GeSe (amorphous), reaction Ge-Se + NH3 → Ge-NH2 + H-Se of one molecule with one Ge-Se bond, at the bond with the most stable TS found
functional: r²SCAN on r²SCAN+rVV10 geometries
remark: barely checked against measurements; a learned potential made the glass; probably about 0.2 eV too low, to judge by coupled cluster on molecules
activation energy Ea from the lowest-energy pre-reaction state at the bond: 1.40 eV

In (#139), body-centered tetragonal, relaxed shear in the (011)[11-1] system
functional: DFT-r2SCAN
remark: in r2SCAN the structure is unstable, or nearly so, even before it's strained
length of the most stretched In–In bond at 4.4% shear strain: 3.281 Å
length of the most stretched In–In bond at 4.8% shear strain: 3.287 Å

the reaction RhCl3* → RhCl2* + Cl* on Rh(111) precovered with 9.9 CO per nm², 1.01 nm² cell
functional: RPBE//rev-vdW-DF2
remark: the clean surface's value is doubtful; the top lies below the separated reactants or products
ΔEa,app (covered − clean), with gas-phase reference states: 4.00 eV

Al3Pd2 (#164), self-supporting film (orientation (0001), thickness 2.06 nm), slab of 20 atomic layers cleaved to leave Al 1.02 Å above the underlying Pd plane on each face
functional: RPBE on rescaled r²SCAN geometries
remark: this method missed its lab check on elements' work functions
WF: 4.21 eV

short-circuited W(110)/Hf0.5Zr0.5O2(001)/W(110) capacitor with a polar Pca2_1 film, 8 cation planes thick, ordered alloy, bcc W strained to fit the film, abrupt single-domain model, polarization counted from cubic fluorite, polarized from bottom to top, one added H atom between cation planes 6 and 7 from the bottom, one per 79 Å², neutral cell, planes counted from the interface the polarization points away from
functional: r²SCAN+rVV10
remark: not checked against measurements
out-of-plane polar shift between the cation and anion sublattices at cation layer 2: 0.27 Å
out-of-plane polar shift between the cation and anion sublattices at cation layer 3: 0.29 Å
out-of-plane polar shift between the cation and anion sublattices at cation layer 4: 0.29 Å
out-of-plane polar shift between the cation and anion sublattices at cation layer 5: 0.29 Å
out-of-plane polar shift between the cation and anion sublattices at cation layer 6: 0.32 Å
out-of-plane polar shift between the cation and anion sublattices at cation layer 7: 0.37 Å

alpha-Al2O3 (#167), nitrogen–gallium defect pair (NO–GaAl), charge +2, spin 1/2, about C1 symmetry, nucleus: Al with 5 O at 1.84 to 1.98 Å and 1 N at 1.96 Å, 1.96 Å from the atom with the most spin
functional: DFT-HSE06
e²qQ/h of ²⁷Al: 4.38 MHz
EFG asymmetry parameter η: 0.64
spin density integrated over the atom's Voronoi cell: -0.004 electrons
s-projected spin magnetization within the atom's PAW sphere: -0.002 electrons
PAW-sphere p spin population of the atom: -0.004 electrons

As2Se3 (amorphous), one H2O molecule, site of lowest insertion energy in one supercell, nearest atom of the unperturbed glass 3.11 Å from its center, tightest contact H–Se 2.57 Å
functional: r²SCAN on r²SCAN+rVV10 geometries
remark: not checked against measurements; a learned potential made the glass
gas insertion energy E_ins (w.r.t. the free gas, negative for binding): -0.48 eV

hydroxylated (-111) face of monoclinic-phase HfO2 with singly coordinated OH at 2.3 nm⁻² and bridging OH at 2.3 nm⁻², gain peak (mostly the O-H stretch of hydrogen-bonded OH bonded to two Hf; the lower in wavenumber of 2 such) in the infrared difference spectrum (after less before, reacting groups only, field normal to the surface, 20 cm-1 line width) of the step O-H* + MoF6 → O-MoF5* + HF, 1.3 nm² per periodic cell
functional: r²SCAN+rVV10
remark: such values missed their lab check in r2SCAN+rVV10; other bonds also changed, which the equation doesn't show; the product may have lower forms
harmonic vibrational wavenumber ν̃: 3191 cm^-1

beta-Si3N4 (0001) (clean surface), surface N atom (bonded to 2 Si, and to N of the adsorbate; 0.3 Å below the adsorbate-free surface's top heavy atom) beside intact adsorbed N2O, surface concentration Γ = 0.67 nm⁻²
functional: r²SCAN ΔSCF on r²SCAN+rVV10 geometries
remark: its lab check passed, but had no case like this; the surface is metastable, as it has a lower form
binding energy Eb of the nitrogen 1s level with respect to the vacuum level of the surface without adsorbates (calibrated to one measured line): 404.87 eV
EB(N 1s) − EB(substrate N 1s): 2.24 eV
initial-state N 1s chemical shift referenced to the substrate signal: 2.00 eV
screening component of the substrate-referenced nitrogen 1s binding-energy shift: 0.24 eV

AlN, titanium–lithium defect pair (TiAl–LiAl), charge +1, spin 1, about C1 symmetry, nucleus: Al with 4 N at 1.87 to 1.89 Å, 1.89 Å from the atom with the most spin
functional: r²SCAN on HSE06 geometries
remark: the ground state is unsure
e²qQ/h of ²⁷Al: 3.55 MHz
spin density integrated over the atom's Voronoi cell: -0.003 electrons

Ga dangling bond (two Sb and one O neighbours) near the interface of Al2O3 on Ga-terminated GaSb(001), 0.2 Å into the GaSb from interface 1, the upper cation-terminated (001) face of GaSb against Al2O3, total charge 0, reaction: Ga• + HF → Ga-F + H
functional: DFT-HSE06
remark: one path at one site in one model; an end point may not be fully relaxed; not checked against measurements
reaction energy from isolated reactants to isolated products: 0.79 eV

e + WOCl4(THF) → WCl4(THF) + O⁻ (dissociative attachment, gas phase), thf: tetrahydrofuran
functional: r²SCAN-D4//ωB97X-D3(BJ)
remark: not checked against measurements
Eth (thermochemical, 0 K): 4.76 eV

dissociation of adsorbed TaF into adsorbed Ta and F on the Si-terminated TaSi2(10-12) surface precovered with 3.9 Cl per nm², slab cell with a surface area of 1.53 nm²
functional: rev-vdW-DF2
remark: this method missed its lab check on clean surfaces' barriers; an adsorbed state may be short-lived
reverse activation barrier from the separately adsorbed products: 0.12 eV

Si DB with Si_2O backbonding near the interface of Hf0.5Zr0.5O2/SiO2/Si(001), 0.5 Å into the Si from interface 4, the lower (001) face of Si against SiO2, total charge 0, reaction: Si• + H2 → Si-H + H
functional: LC-ωPBE
remark: one path at one site in one model; the same calculation in HSE06 missed its lab check
reaction energy from isolated reactants to isolated products: 0.79 eV

bixbyite In2O3, oxygen–gallium defect pair (O(i)–Ga(In)), charge +1, spin 1/2, on the In site with 6 O at a mean 2.19 Å, about C1 symmetry, nucleus: O with 1 O at 1.32 Å and 2 In at 2.23 Å, 1.32 Å from the atom with the most spin
functional: DFT-HSE06
isotropic part of the ¹⁷O hyperfine tensor: -33.8 MHz
¹⁷O dipolar hyperfine coupling T (A∥ = a_iso + 2T): -65.6 MHz
¹⁷O quadrupole coupling constant: -14.4 MHz
EFG asymmetry parameter η: 0.75
spin density integrated over the atom's Voronoi cell: 0.362 electrons
s-projected spin magnetization within the atom's PAW sphere: 0.006 electrons

short-circuited Ru(0001)/ZrO2(111)/Ru(0001) capacitor with a polar Pca2_1 film, 6 cation planes thick, hcp Ru strained to fit the film, abrupt single-domain model, polarization counted from cubic fluorite, with 1/2 O removed and 1/2 F added for each outermost cation at its top interface, polarized away from the top interface
functional: RPBE on r²SCAN+rVV10 geometries
remark: not checked against measurements
out-of-plane electric field in the film (negative when opposite to the polarization): 2.9 MV/cm

the aqueous cleavage of the Si-O bond of Si(CH3)2(OH)-OSi(OH)3 (a cluster model of a low-k organosilicate) by HO2⁻ (keeping its O-O bond), 3 further explicit waters, etchant at 1 mol/L, associative path
functional: LC-ωPBE-D3(BJ)/SMD//B3LYP-D4
remark: this method missed its lab check
Gibbs free energy of the reactant complex relative to the separated reactants at 25 °C: -16.6 kJ mol⁻¹
ΔG_TS1 referenced to the separate reactants (Si–O bond making and H transfer, T = 25 °C): 46.8 kJ mol⁻¹
ΔG(INT) vs. separated reactants (adduct, 25 °C): 32.7 kJ mol⁻¹
Gibbs free energy change ΔG on going from the separated reactants to the second TS (Si–O scission) at 25 °C: 51.6 kJ mol⁻¹
Gibbs free energy of the product complex relative to the separated reactants at 25 °C: 3.5 kJ mol⁻¹

SiO2(101) (α-cristobalite, 4.9 single silanols/nm²), band of the rock of CH2 bonded to C and N (mixed with the rock of CH3 bonded to C; the 2nd highest in wavenumber of 3 such; one mode per cell) at the reacting site after the step O-H* + Hf(NEt2)4 → O-Hf(NEt2)3* + HNEt2, 1.6 nm² per periodic cell
functional: DFT-PBEsol
remark: not checked against measurements; the product may have lower forms
infrared band strength per cell for out-of-plane polarisation: 0.2 km/mol

monoclinic ZrO2 (P21/c), interstitial C, net spin 1 μB at charge -3 and 0 μB at charge -4, in a metastable form at charge -4
functional: DD-r²SCAN + one-dimensional multiphonon theory with HSE06 coupling
remark: one charge is never the lowest (negative U); the same atoms are lower as another defect; the repulsion is overstated; such values missed their lab check badly, and real capture can be far faster
σn (direct multiphonon, 300 K, q = -3): 1.8e-19 cm²

amorphous GaZnO_x (Ga/Zn = 1/5), Zn atom (with a share of the trapped electrons; neighbours O at 1.99, 2.00 and 2.19 Å; nearest metal Ga at 2.44 Å; 1.75 Å from the defect) at an O vacancy (charge 0; the missing O was bonded to 1 Ga and 3 Zn; nearest metals Ga at 1.6 Å, Zn at 1.7 Å, Zn at 2.6 Å, Zn at 2.8 Å and Ga at 3.2 Å)
functional: LAK ΔSCF on r²SCAN geometries
remark: not checked against measurements; a learned potential made the glass
Zn 2p core-level shift (CLS) from the mean Zn binding energy in the pristine film: 0.06 eV

reactant complex of the gas-phase ligand exchange ScCl3 + Si(CH3)3(N(CH3)2) → Sc(N(CH3)2)Cl2 + SiCl(CH3)3, 2S+1 = 1
functional: ωB97M-V//ωB97X-D3(BJ)
remark: not checked against measurements
relative enthalpy ΔH at 298 K (isolated reactants taken as zero): -172.0 kJ mol⁻¹

iridium adatom on the (210) face of fcc iridium, bulk-truncated surface
functional: r²SCAN + transition-state theory with r²SCAN vibrations
remark: this method missed its lab check; this ideal face wouldn't be stable in equilibrium
log10 D_defect (cm²/s) at 300 °C, ⊥ [001]: -15.9

aqueous [Pb(C2H3O2)(OH)(H2O)], roughly seesaw, singlet, ligand bound by 2 carboxyl O; ligand, in any protonation state: acetate
functional: B3LYP-D4/C-PCM with 12 explicit outer waters
Pb–O(ligand carboxyl) bond distance (mean): 2.612 Å
average Pb–OH bond length: 2.259 Å
mean Pb–O(aqua) distance: 2.468 Å
number of solute–outer water hydrogen bonds with the solute as donor: 3
hydrogen-bond number NHB (donor: outer waters, acceptor: solute): 5

CH2NH* fragmentation step giving CH2* + NH* on a Ti5Si3(0001) slab with an Si/Ti mixed termination
functional: harmonic transition-state theory on optB88-vdW//rev-vdW-DF2
remark: the same calculation in rev-vdW-DF2 missed its lab check on barriers; the program warned about an electronic state
lg(k_fwd/s⁻¹) at 200 °C: 6.1
lg(k_fwd/s⁻¹) at 300 °C: 7.4
lg(k_fwd/s⁻¹) at 400 °C: 8.3
log10 of the backward rate constant in site⁻¹ s⁻¹ at 300 °C and unit coverages: -9.2
log10 of the reaction probability per incident gas molecule at 300 °C: 0.0

NbB2 (P6/mmm), Pt migration by the vacancy mechanism, on Nb's site, paired with a vacancy of Nb
functional: DFT-r2SCAN
net Bader charge of the Pt atom in the transition state: -0.61 e
transition-state platinum magnetic moment: 0 μ_B
saddle-point relaxation volume: 5.6 Å^3
minimum Pt-B distance at the transition state: 2.14 Å
minimum Pt-Nb distance at the transition state: 2.67 Å

reaction Ni(tmeda)Cl* + AlH3Cl* → NiH(tmeda)Cl* + AlH2Cl* on Al-terminated NiAl(100), tmeda: tetramethylethylenediamine
functional: rev-vdW-DF2
dTS(Al-H), breaking bond: 2.24 Å
Ni-H bond length in the transition state (forming bond): 2.09 Å
ν‡ (magnitude of the imaginary frequency, fixed slab): 415 cm^-1
ΔZPE‡ (forward): -0.05 eV

shorted MFM stack of CoAl(110)/o-ZrO2(001) (Pca21)/CoAl(110), 8 cation planes thick, CsCl-type CoAl strained to fit the film, abrupt single-domain model, polarization counted from cubic fluorite, polarized from bottom to top, with one O moved from the film's outermost layer into the electrode at the bottom interface, one per 80 Å², neutral cell
functional: r²SCAN+rVV10
remark: this method missed its lab check; the electrode is strained by up to 6.5%; an energy is sensitive to spin
energy with that O displaced into the electrode, relative to leaving it in place: 3.32 eV

Si2H6 adsorbed on Si-terminated IrSi(011) (axes b < a < c) carrying 7.6 preadsorbed Si per nm², slab cell with a surface area of 1.57 nm²
functional: RPBE//rev-vdW-DF2
remark: the same calculation in rev-vdW-DF2 missed its lab check on clean surfaces
adsorption energy E_ads (negative = bound): 0.24 eV

V_O near the a-ZrO2/a-SiO2 interface, depth in a-ZrO2 = 0.3 Å, relative to interface 1
functional: DFT-HSE06
remark: one site in one model; a lower structure may be missing; this method missed its lab check
thermodynamic transition level ε(+2/0) relative to the valence band maximum of amorphous ZrO2: 3.30 eV

In-Ga-Zn oxide (amorphous, 3:2:1 metal atomic ratio), O atom (bonded to 2 In and 1 Zn; to 3 In without the defect; 3.32 Å from the defect) at an O vacancy (charge 0; the missing O was bonded to 4 In; nearest metals In at 1.7 Å, In at 2.1 Å, In at 2.1 Å, In at 2.3 Å and Ga at 3.3 Å)
functional: DFT-r2SCAN
remark: such values missed their lab check; a learned potential made the glass
oxygen-17 quadrupolar coupling C_Q: 5.40 MHz
EFG asymmetry parameter η: 0.41

Si–Si bond scission in SiHF2-SiH3 (Si cluster model) by aqueous F⁻ in the presence of NH4⁺, 1 M pre-complexed etchant, +3 explicit H2O, associative route
functional: ωB97M-V/C-PCM//B3LYP-D4
remark: this method missed its lab check
ΔG‡(25 °C, largest rise from reactants or any earlier minimum, incl. off-path): 76.4 kJ mol⁻¹
log₁₀(k_TST/s⁻¹) per bond (25 °C, [preassociated etchant] = 1 M): -0.6

Ta(CH3)3Cl2* → Ta(CH2)(CH3)2Cl2* + H* on the Al-terminated Al3Ta(110) surface with 7.2 CH3/nm² preadsorbed, slab cell with a surface area of 1.4 nm²
functional: harmonic transition-state theory on rev-vdW-DF2
remark: this method missed its lab check on clean surfaces' barriers; the layer has a lower arrangement that the search missed; a lower path may have been missed; may be too fast, as any rise to the separated fragments isn't counted
lg(k_fwd/s⁻¹) at 200 °C: -5.2
lg(k_fwd/s⁻¹) at 300 °C: -2.3
lg(k_fwd/s⁻¹) at 400 °C: -0.2
log₁₀ of the reaction probability per gas-surface collision at 300 °C, without blocking by the layer: -16.9